Computed values

At the PET-OMAD-S (machine-learned potential) level, tetragonal ordered Ga0.2Al0.8As in I-4m2 shows an E_f of -0.41 eV per atom.

At the HSE level, C_N (site 2 of 3) in hexagonal MoNb2N3 in P-6m2 (1 in every 24 substituted) shows a D(E) averaged from about 0.4 eV below to about 0.4 eV above E_F of 0.294 states/eV per atom.